First-principles data

the RPA on the rivals' mixture (on r²SCAN's orbitals) predicts that TiNbN2 (R-3m) has a ΔE_RPA relative to the competing phase mixture of 58 meV/atom.
the RPA on the rivals' mixture (on r²SCAN's orbitals) predicts that CuPt-ordered In0.5Ga0.5P (R3m, no. 160) has a ΔE_RPA relative to the competing phase mixture of 39 meV/atom.
the RPA on the rivals' mixture (on r²SCAN's orbitals) predicts that SiB4O8 (C2, no. 5) has a ΔE_RPA relative to the competing phase mixture of 42 meV/atom.
the RPA on the rivals' mixture (on r²SCAN's orbitals) predicts that BaCeAs2 (R-3m, no. 166) has a ΔE_RPA relative to the competing phase mixture of -45 meV/atom.